First-principles data

With HSE06, we obtain for a neutral missing Pd atom (next to 4 Mn and 8 Pd) in Mn-Co-Pd compound MnCoPd6 (space group P4/mmm) (32-atom cell, from the pure elements) (remark: doubtful: it includes the strain energy of another functional's geometry) a defect formation energy of 1.5 eV.
Calculations on a neutral missing Zr atom in Zr-Pt-Pd compound Zr2PtPd5 (space group Pbam) (32-atom cell, from the pure elements) with PBEsol yield a defect formation energy of 3.7 eV.
With PET-OMAD-S (machine-learned potential), we obtain for a neutral missing Pd atom (site 2 of 4) in Y-Zr-Pd compound Y2ZrPd9 (space group P4/mmm) (24-atom cell, from the pure elements) a defect formation energy of 1.6 eV.
With HSE06, we obtain for neutral Ge on the Ir site (4-fold site) in lanthanum silver iridium germanide La2AgIr3Ge4 (space group C222) (30-atom cell, from the pure elements) (remark: doubtful: it includes the strain energy of another functional's geometry) a defect formation energy of 0.1 eV.
Calculations on a neutral missing N atom (next to 6 Ta) in Ta2WCN2 (space group P3m1) (24-atom cell, from the pure elements) with HSE06 (remark: doubtful: it includes the strain energy of another functional's geometry) yield a defect formation energy of 5.0 eV.
Calculations on a neutral missing N atom (next to 4 Hf and 2 Nb) in hafnium niobium nitride HfNbN2 (space group Pbcm) (32-atom cell, from the pure elements) with r2SCAN+SOC (remark: doubtful: it includes the strain energy of another functional's geometry) yield a defect formation energy of 3.4 eV.
With r2SCAN, we obtain for a neutral Nb vacancy (site 1 of 5) in Nb12PtSn3 (space group Pmmm) (32-atom cell, from the pure elements) a defect formation energy of 2.4 eV.
With r2SCAN+rVV10, we obtain for a neutral K vacancy in KTlCl2 (space group R-3m) (28-atom cell, from the pure elements) a defect formation energy of 5.0 eV.
With PBEsol, we obtain for a neutral missing Al atom (site 1 of 2) in Nb-Mo-Al compound Nb12MoAl3 (space group Pmmm) (32-atom cell, from the pure elements) a defect formation energy of 4.2 eV.
With r2SCAN+rVV10, we obtain for a neutral missing Mn atom in Cu2MnSiS4 (space group I-42m) (32-atom cell, from the pure elements) a defect formation energy of 2.7 eV.
With PBEsol, we obtain for a neutral Ca-on-Sr antisite in SrCa2Ir (space group Cmcm) (24-atom cell, from the pure elements) a defect formation energy of -0.1 eV.
With r2SCAN+D3(BJ), we obtain for a neutral Se vacancy (site 1 of 4) in Se (selenium) (space group P212121) (32-atom cell, from the pure elements) a defect formation energy of 0.2 eV.
With r2SCAN, we obtain for a neutral Pd-on-Al antisite in Pd5Al2 (space group P-1) (28-atom cell, Al-rich) a defect formation energy of 3.0 eV.
Calculations on a neutral Ga interstitial in Ba3CaGa3 (space group P63/mmc) (42-atom cell, from the pure elements) with MACE-MPA-0 (machine-learned potential) yield a defect formation energy of 0.6 eV.
With TM, we obtain for a neutral Pb vacancy (site 3 of 4) in Pb4Cd3SnSe8 (space group Pm) (32-atom cell, from the pure elements) (remark: doubtful: it includes the strain energy of another functional's geometry) a defect formation energy of 1.9 eV.
Calculations on a neutral missing Ge atom (site 2 of 9) in Sn3Ge9Si2 (space group P1) (28-atom cell, from the pure elements) with LDA (remark: doubtful: it includes the strain energy of another functional's geometry) yield a defect formation energy of 2.0 eV.